Calculated properties

LaAcAl2O6 (Fm-3m, No. 225)
functional: DFT-r2SCAN
magnetic moment: 0.00 μB per atom

BaTa2O3(AsO4)2 (R-3c, No. 167)
functional: DFT-r2SCAN
magnetic moment: 0.00 μB per atom